Within r2SCAN+rVV10, the reaction Al* + 3 F* + 2 N2H4(g) → Al vacancy + AlF3(N2H4)2(g) at a top Al atom (originally bonded to 3 O and 3 F) on fluorinated α-Al$_2$O$_3$(0001), θ(F) = 15.3 nm⁻² (1.37 nm^2 surface supercell) (remark: not checked against measurements) is found to have an overall reaction energy per atom removed of 1.82 eV.

An O atom (bonded to 1 In, 1 Ga and 1 Zn; to 1 In and 2 Ga without the defect; 3.28 Å from the defect) at interstitial H (charge -1; as a hydroxyl; nearest metals Ga at 2.4 Å, Ga at 2.7 Å, Ga at 2.7 Å, Zn at 2.7 Å and Zn at 2.7 Å) in amorphous In-Ga-Zn-O (In:Ga:Zn = 1:3:2) was studied in LAK on r2SCAN geometries (remark: such values missed their lab check; a learned potential made the glass; metals trap two of the electrons, and in HSE06 such forms are almost never as stable as charge +1; includes a lasting rearrangement of the glass), where its quadrupole coupling C_Q of ¹⁷O equals 3.55 MHz.

an M-phase (P21/c) Hf$_{0.5}$Zr$_{0.5}$O$_2$ (011) film with 8 layers of metal ions and vacuum on both sides (Hf/Zr on alternate atomic planes, both surfaces substituted, each with 1 × (3 O → 2 N) per 38 Å² cell) was studied in r2SCAN on r2SCAN+rVV10 geometries (remark: not checked against measurements), where its surface energy (mean of both faces, relative to the crystal and free NH3 and H2O at 0 K) equals 3.73 J/m², its energy relative to the bulk monoclinic (P21/c) phase and free NH3 and H2O at 0 K equals 1093.1 meV per cation, its energy change from the bare film (per 3 O replaced by 2 N, taking up NH3 and giving off H2O, negative if favorable) equals 4.835 eV and its magnitude of the difference between its faces' vacuum levels equals 0.04 eV.

The Y$_{\mathrm{Al}}$–Zn$_{\mathrm{Al}}$ center in wurtzite aluminum nitride (P6$_3$mc, No. 186) (charge state -1) was studied in r²SCAN, where its Bader charge of Al (one atom 3.4 Å from the defect's centre) equals 2.41 e, its Bader charge of Al (one atom 3.8 Å from the defect's centre) equals 2.42 e, its Bader charge of Al (mean over 2 atoms 4.1 Å from the defect's centre) equals 2.41 e, its Bader charge of N (one atom 4.4 Å from the defect's centre) equals -2.41 e and its Bader charge of Al (mean over 2 atoms 4.4 Å from the defect's centre) equals 2.41 e.